1. a-Al2O3-Li2O (molar ratio 69:31): r2SCAN meta-GGA (remark: a learned potential made the glass) static dielectric constant 9.050